## AuPtNb6 (Pm-3, cubic), biaxial ε∥ = -2.4%, (001) plane
MACE-MPA-0 (machine-learned potential) results
average volume per atom: 17 A^3/atom

## ordered Hf0.75Zr0.25O2 (P-4m2, tetragonal), biaxial ε∥ = +1%, (100) plane
PET-MAD-S 1.6 (machine-learned potential) results
average volume per atom: 11 A^3/atom

## Zn9ScLu2 (P-3m1, trigonal)
PET-OMAD-S (machine-learned potential) results
average volume per atom: 17 A^3/atom

## ZrHf2SiO8 (Pmm2, orthorhombic)
MACE-MPA-0 (machine-learned potential) results
average volume per atom: 11 A^3/atom